{"formula": "Au₃Ca₄", "sg": "R3̄m", "xc": "r²SCAN", "NN Ca–Au separation [angstrom]": 3.09}
{"formula": "ZnMnCr₂", "sg": "P4mm", "xc": "r²SCAN", "Cr–Cr nearest-neighbor distance [angstrom]": 2.63, "NN Cr–Mn separation [angstrom]": 2.63, "NN Mn–Zn separation [angstrom]": 2.64}
{"formula": "PaGeO₄Br", "sg": "C2/m", "xc": "r²SCAN", "NN Ge–O separation [angstrom]": 1.73, "NN Pa–O separation [angstrom]": 2.09, "NN Pa–Br separation [angstrom]": 2.96}
{"formula": "Al₄NiCe", "sg": "Cmcm", "xc": "r²SCAN", "NN Ni–Al separation [angstrom]": 2.30, "Al–Al nearest-neighbor distance [angstrom]": 2.59, "NN Ce–Al separation [angstrom]": 3.02}
{"formula": "C₂₂H₂₄N₄O₄Zn", "sg": "P1̄", "xc": "r²SCAN+rVV10", "NN H–C separation [angstrom]": 1.08, "NN C–O separation [angstrom]": 1.27, "NN N–C separation [angstrom]": 1.29, "C–C nearest-neighbor distance [angstrom]": 1.38, "NN Zn–O separation [angstrom]": 2.04}
{"formula": "NpLa₃Ba₂N₆", "sg": "C2/m", "xc": "r²SCAN", "NN Np–N separation [angstrom]": 2.15, "NN La–N separation [angstrom]": 2.38, "NN Ba–N separation [angstrom]": 2.82}
{"formula": "RbCeC₂O₆", "sg": "C2/c", "xc": "r²SCAN+U", "NN C–O separation [angstrom]": 1.27, "NN Ce–O separation [angstrom]": 2.41, "NN Rb–O separation [angstrom]": 2.92}
{"formula": "Sn₄PtNiCa₂", "sg": "Amm2", "xc": "r²SCAN", "NN Ni–Sn separation [angstrom]": 2.68, "NN Pt–Sn separation [angstrom]": 2.75, "NN Ca–Ni separation [angstrom]": 3.03, "NN Ca–Pt separation [angstrom]": 3.06}
{"formula": "MnY₃S₆", "sg": "Cmc2₁", "xc": "r²SCAN", "NN Mn–S separation [angstrom]": 2.26, "NN Y–S separation [angstrom]": 2.67}
{"formula": "Li2CuO2", "sg": "C2/m", "xc": "r²SCAN+U", "NN Li–O separation [angstrom]": 1.95, "NN Cu–O separation [angstrom]": 1.97}
{"formula": "Ti5Ru6Ga", "sg": "Immm", "xc": "r²SCAN", "NN Ti–Ru separation [angstrom]": 2.60, "NN Ru–Ga separation [angstrom]": 2.66}
{"formula": "TiLa₃K₃S₈", "sg": "R3̄m", "xc": "r²SCAN+rVV10", "NN Ti–S separation [angstrom]": 2.51, "NN La–S separation [angstrom]": 2.85, "NN K–S separation [angstrom]": 3.16}
{"formula": "Fe₂AcYO₆", "sg": "Cm", "xc": "r²SCAN+U", "NN Fe–O separation [angstrom]": 1.99, "NN Y–O separation [angstrom]": 2.28, "NN Ac–O separation [angstrom]": 2.44}
{"formula": "Ag₂Hf", "sg": "I4/mmm", "xc": "r²SCAN", "Ag–Ag nearest-neighbor distance [angstrom]": 2.85, "NN Hf–Ag separation [angstrom]": 2.92}
{"formula": "Be₂Rb₃F₈", "sg": "R3̄m", "xc": "r²SCAN", "NN Be–F separation [angstrom]": 1.54, "NN Rb–F separation [angstrom]": 2.84}
{"formula": "ScNiSi", "sg": "Pnma", "xc": "r²SCAN", "NN Ni–Si separation [angstrom]": 2.33, "NN Sc–Ni separation [angstrom]": 2.74}